First-principles data

compound, symmetry, theory, result
MgAl, C2/m, vdW-DF-cx, density of states within about 0.2 eV of the Fermi energy 0.402 states/eV per atom
Pt6CrZr, P4/mmm, r²SCAN, density of states within about 0.2 eV of the Fermi energy 0.865 states/eV per atom; DOS spin polarization near E_F 38.08 %; maximum local spin moment 3.473 μB
FeSc2CaO6, R-3, MVS, density of states within about 0.2 eV of the Fermi energy 0.463 states/eV per atom; DOS spin polarization near E_F 100 %; maximum local spin moment 3.475 μB
NiHfC2, P4/nmm, HSE, density of states within about 0.2 eV of the Fermi energy 0.188 states/eV per atom; modulus of rigidity (Hill average) 118.1 GPa; polycrystalline Young's modulus (Hill) 306.1 GPa; elastic stiffness coefficient c11 397.8 GPa; elastic stiffness coefficient c12 188.8 GPa; elastic stiffness coefficient c13 131.5 GPa